{"formula": "Ni4CoFeB6", "sg": "Cm, no. 8", "xc": "PBE", "D_calc [g/cc]": 7.172, "average nearest-neighbor distance ⟨dNN⟩ [Å]": 1.949, "length of lattice vector a [Å]": 7.319, "b [Å]": 2.909, "length of lattice vector c [Å]": 9.015, "angle β between the conventional lattice vectors a and c [deg]": 90.05}
{"formula": "Y3ScSi6N8O6", "sg": "Cm", "xc": "PBEsol", "D_calc [g/cc]": 4.147, "average nearest-neighbor distance ⟨dNN⟩ [Å]": 1.783, "length of lattice vector a [Å]": 10.63, "b [Å]": 10.71, "length of lattice vector c [Å]": 4.843, "angle β between the conventional lattice vectors a and c [deg]": 90.57}
{"formula": "B2Al2AsPSb2", "sg": "R3m", "xc": "PBEsol", "D_calc [g/cc]": 4.432, "average nearest-neighbor distance ⟨dNN⟩ [Å]": 2.188, "length of lattice vector a [Å]": 3.806, "length of lattice vector c [Å]": 38.09, "mean nearest-neighbour distance of As [Å]": 2.084, "mean nearest-neighbour distance of P [Å]": 1.972}
{"formula": "BiAg3Se3", "sg": "R3c, no. 161", "xc": "PBE", "D_calc [g/cc]": 7.097, "average nearest-neighbor distance ⟨dNN⟩ [Å]": 2.615, "length of lattice vector a [Å]": 11.95, "length of lattice vector c [Å]": 8.743, "avg. distance from Bi to its 3 NNs [Å]": 2.760}
{"formula": "SiC7", "sg": "P-43m, no. 215", "xc": "PBEsol", "D_calc [g/cc]": 3.422, "average nearest-neighbor distance ⟨dNN⟩ [Å]": 1.625, "length of lattice vector a [Å]": 3.790, "avg. distance from C to its 4 NNs [Å]": 1.628, "avg. distance from Si to its 4 NNs [Å]": 1.759}
{"formula": "Ti2ZrHfO8", "sg": "P1, no. 1", "xc": "PBE", "D_calc [g/cc]": 6.269, "average nearest-neighbor distance ⟨dNN⟩ [Å]": 1.993, "length of lattice vector a [Å]": 5.018, "b [Å]": 5.076, "length of lattice vector c [Å]": 5.202, "avg. distance from Hf to its 7 NNs [Å]": 2.136}
{"formula": "Mg6Zn3CdO10", "sg": "Pm", "xc": "PBE", "D_calc [g/cc]": 5.013, "average nearest-neighbor distance ⟨dNN⟩ [Å]": 2.135, "length of lattice vector a [Å]": 5.312, "b [Å]": 3.061, "length of lattice vector c [Å]": 12.65, "angle β between the conventional lattice vectors a and c [deg]": 98.16}
{"formula": "AlY2LaO6", "sg": "Cmc2_1, no. 36", "xc": "r2SCAN", "D_calc [g/cc]": 5.280, "average nearest-neighbor distance ⟨dNN⟩ [Å]": 2.001, "length of lattice vector a [Å]": 8.866, "b [Å]": 11.45, "length of lattice vector c [Å]": 5.452, "avg. distance from La to its 7 NNs [Å]": 2.470}
{"formula": "PtPdGeSi", "sg": "Pmn2_1, no. 31", "xc": "PBEsol", "D_calc [g/cc]": 10.88, "average nearest-neighbor distance ⟨dNN⟩ [Å]": 2.464, "length of lattice vector a [Å]": 3.576, "b [Å]": 5.659, "length of lattice vector c [Å]": 6.068, "avg. distance from Pt to its 10 NNs [Å]": 2.690}
{"formula": "FeAl2Co3", "sg": "P-3m1, no. 164", "xc": "PBEsol", "D_calc [g/cc]": 7.048, "average nearest-neighbor distance ⟨dNN⟩ [Å]": 2.426, "length of lattice vector a [Å]": 3.987, "length of lattice vector c [Å]": 4.904, "avg. distance from Fe to its 8 NNs [Å]": 2.441, "avg. distance from Al to its 8 NNs [Å]": 2.447}
{"formula": "FePdSnPb3", "sg": "C2", "xc": "PBEsol", "D_calc [g/cc]": 11.56, "average nearest-neighbor distance ⟨dNN⟩ [Å]": 2.870, "length of lattice vector a [Å]": 5.702, "b [Å]": 9.650, "length of lattice vector c [Å]": 5.501, "angle β between the conventional lattice vectors a and c [deg]": 121.0}
{"formula": "Na6AsPSe8", "sg": "P-4", "xc": "PBEsol", "D_calc [g/cc]": 3.790, "average nearest-neighbor distance ⟨dNN⟩ [Å]": 2.541, "length of lattice vector a [Å]": 7.254, "length of lattice vector c [Å]": 7.290, "avg. distance from As to its 4 NNs [Å]": 2.348, "avg. distance from P to its 4 NNs [Å]": 2.231}
{"formula": "Ge3CSi4O16", "sg": "C2, no. 5", "xc": "PBE", "D_calc [g/cc]": 2.953, "average nearest-neighbor distance ⟨dNN⟩ [Å]": 1.596, "length of lattice vector a [Å]": 15.51, "b [Å]": 6.966, "length of lattice vector c [Å]": 6.973, "angle β between the conventional lattice vectors a and c [deg]": 116.7}
{"formula": "Yb2SeS", "sg": "P4/mmm, no. 123", "xc": "r2SCAN", "D_calc [g/cc]": 8.211, "average nearest-neighbor distance ⟨dNN⟩ [Å]": 2.848, "avg. distance from Se to its 6 NNs [Å]": 2.848, "avg. distance from S to its 6 NNs [Å]": 2.848}
{"formula": "AlScN2", "sg": "P4/mmm, no. 123", "xc": "PBEsol", "D_calc [g/cc]": 4.171, "average nearest-neighbor distance ⟨dNN⟩ [Å]": 2.147, "avg. distance from Sc to its 6 NNs [Å]": 2.151, "avg. distance from Al to its 6 NNs [Å]": 2.151}
{"formula": "TaSbO4F2", "sg": "I-42m, no. 121", "xc": "PBEsol", "D_calc [g/cc]": 5.648, "average nearest-neighbor distance ⟨dNN⟩ [Å]": 1.936, "length of lattice vector a [Å]": 5.576, "length of lattice vector c [Å]": 15.31, "avg. distance from Ta to its 6 NNs [Å]": 1.948, "avg. distance from Sb to its 6 NNs [Å]": 1.956}
{"formula": "TaRbCs2O8", "sg": "I-42m, no. 121", "xc": "LDA", "D_calc [g/cc]": 5.489, "average nearest-neighbor distance ⟨dNN⟩ [Å]": 1.848, "length of lattice vector a [Å]": 7.205, "length of lattice vector c [Å]": 7.695, "avg. distance from Rb to its 8 NNs [Å]": 2.893, "avg. distance from Cs to its 8 NNs [Å]": 2.993}
{"formula": "Sn3SiC4", "sg": "P-43m, no. 215", "xc": "r2SCAN", "D_calc [g/cc]": 6.214, "average nearest-neighbor distance ⟨dNN⟩ [Å]": 2.022, "length of lattice vector a [Å]": 4.870, "avg. distance from Sn to its 4 NNs [Å]": 2.175, "avg. distance from Si to its 4 NNs [Å]": 1.930}
{"formula": "Sc4HfZrO10", "sg": "Amm2", "xc": "r2SCAN", "D_calc [g/cc]": 4.683, "average nearest-neighbor distance ⟨dNN⟩ [Å]": 2.043, "length of lattice vector a [Å]": 10.51, "b [Å]": 3.940, "length of lattice vector c [Å]": 10.44, "avg. distance from Sc to its 6 NNs [Å]": 2.131}
{"formula": "PtPdSe3Te", "sg": "P21", "xc": "rev-vdW-DF2", "D_calc [g/cc]": 8.087, "average nearest-neighbor distance ⟨dNN⟩ [Å]": 2.489, "length of lattice vector a [Å]": 6.090, "b [Å]": 5.961, "length of lattice vector c [Å]": 7.535, "angle β between the conventional lattice vectors a and c [deg]": 90.77}
{"formula": "Ga2Co2ZnMn3N2", "sg": "Fmmm, no. 69", "xc": "PBE", "remark": "doubtful", "D_calc [g/cc]": 7.499, "average nearest-neighbor distance ⟨dNN⟩ [Å]": 2.071, "length of lattice vector a [Å]": 7.565, "b [Å]": 7.631, "length of lattice vector c [Å]": 7.910, "avg. distance from Mn to its 2 NNs [Å]": 1.903}
{"formula": "SnPb3Te4", "sg": "Pm-3m", "xc": "PBE", "D_calc [g/cc]": 7.471, "average nearest-neighbor distance ⟨dNN⟩ [Å]": 3.263, "length of lattice vector a [Å]": 6.527, "avg. distance from Sn to its 6 NNs [Å]": 3.263, "avg. distance from Pb to its 6 NNs [Å]": 3.263}
{"formula": "GeSnSiN4", "sg": "Pm, no. 6", "xc": "PBEsol", "D_calc [g/cc]": 5.033, "average nearest-neighbor distance ⟨dNN⟩ [Å]": 1.815, "length of lattice vector a [Å]": 8.129, "b [Å]": 3.120, "length of lattice vector c [Å]": 8.196, "angle β between the conventional lattice vectors a and c [deg]": 119.0}
{"formula": "Si2Sb3AsO14", "sg": "P3, no. 143", "xc": "r2SCAN", "D_calc [g/cc]": 4.224, "average nearest-neighbor distance ⟨dNN⟩ [Å]": 1.775, "length of lattice vector a [Å]": 4.998, "length of lattice vector c [Å]": 13.09, "avg. distance from Sb to its 4 NNs [Å]": 1.874, "avg. distance from As to its 4 NNs [Å]": 1.700}